Crystal & Symmetry & Theory & Average volume per atom [Å3/atom] \\
\hline
SnZrI6 & R-3 & HSEsol & 39.0 \\
tetragonal CaIrPtSi2 & #119 & HSE12 & 16.6 \\